Formula	System	Method	Remark	Binding energy of the solute–V_Nb pair at neighbouring sites (positive = bound) [eV]
substitutional Bi on the Nb site in amorphous Ni₆₀Nb₄₀	site-averaged	r2SCAN	not checked against measurements; a learned potential made the glass; only 1 site gave a value; sites were chosen for an easy hop of the host's atom	0.10